DFT results

formula	symmetry	system	functional	result
Lu2Ti1.3Sn0.7O7	Fd-3m, cubic	random solid solution	r2SCAN	mean nearest neighbour distances (Ti–O) 1.95 Å; mean nearest neighbour distances (Sn–O) 2.04 Å
LaTiCrAl20	Fd-3m, cubic	random solid solution	r2SCAN	mean nearest neighbour distances (Ti–Al) 2.70 Å; mean nearest neighbour distances (Cr–Al) 2.67 Å
Ni3Si0.25Sn0.75	Pm-3m, cubic	random solid solution	r2SCAN	mean nearest neighbour distances (Ni–Si) 2.50 Å; mean nearest neighbour distances (Ni–Sn) 2.60 Å
IrAl1.5Mg1.5	P63/mmc, hexagonal	random solid solution	r2SCAN	mean nearest neighbour distances (Ir–Al) 2.70 Å; mean nearest neighbour distances (Ir–Mg) 2.80 Å; mean nearest neighbour distances (Al–Al) 2.80 Å; mean nearest neighbour distances (Al–Mg) 2.87 Å; mean nearest neighbour distances (Mg–Mg) 2.91 Å
Nb0.5Ti1.5AlC	P63/mmc, hexagonal	random solid solution	r2SCAN	mean nearest neighbour distances (Nb–C) 2.16 Å; mean nearest neighbour distances (Ti–C) 2.11 Å
CoAl0.5Zr0.5	Pm-3m, cubic	random solid solution	r2SCAN	mean nearest neighbour distances (Co–Al) 2.60 Å; mean nearest neighbour distances (Co–Zr) 2.66 Å
Hg0.867Ru0.133S	F-43m	random alloy	r²SCAN+rVV10	mean nearest neighbour distances (Hg–S) 2.57 Å; mean nearest neighbour distances (Ru–S) 2.24 Å
MgSi0.875Ge0.125P2	I-42d, tetragonal	random solid solution	r2SCAN	mean nearest neighbour distances (Si–P) 2.25 Å; mean nearest neighbour distances (Ge–P) 2.32 Å